{"compound": "α-divanadium pentoxide", "method": "r²SCAN+rVV10", "shear modulus [GPa]": 40, "elastic modulus [GPa]": 102}
{"compound": "monoclinic WTiO4", "space_group": "P21", "method": "r2SCAN", "shear modulus [GPa]": 96.4, "elastic modulus [GPa]": 254}
{"compound": "orthorhombic magnesium metaborate", "space_group": "Cmce", "method": "r2SCAN", "shear modulus [GPa]": 131, "elastic modulus [GPa]": 309}
{"compound": "AlTi3S6", "space_group": "P-1", "method": "r2SCAN", "shear modulus [GPa]": 52, "elastic modulus [GPa]": 126}
{"compound": "ZrTiCr2Ge2", "space_group": "Pmn21", "method": "r2SCAN", "shear modulus [GPa]": 79, "elastic modulus [GPa]": 193}
{"compound": "rhombohedral ScInB2O6", "space_group": "R-3", "method": "r2SCAN", "shear modulus [GPa]": 82, "elastic modulus [GPa]": 214}
{"compound": "monoclinic zinc aluminum selenide", "space_group": "C2/m", "method": "r2SCAN", "shear modulus [GPa]": 24, "elastic modulus [GPa]": 65}
{"compound": "monoclinic VTi2MgN4", "space_group": "P2/c", "method": "r2SCAN", "shear modulus [GPa]": 178, "elastic modulus [GPa]": 428}